According to hybrid DFT (HSE06), an O vacancy near the interface of amorphous Al2O3 on β-Ga2O3(-201) (2.6 Å into the amorphous Al2O3 from interface 2, at a site bonded to 3 Al) (remark: one site in one model; a metastable level; this method missed its lab check; includes rebonding) has a vertical level above valence band of β-Ga2O3 (charge +1 to 0) of 4.93 eV, a relaxation energy after the vertical transition (charge +1 to 0) of 1.49 eV, a vertical level above valence band of β-Ga2O3 (charge 0 to +1) of 1.72 eV, a relaxation energy after the vertical transition (charge 0 to +1) of 1.73 eV and a mass-weighted displacement ΔQ between the charge states (+1/0) of 7.5 amu^½ Å.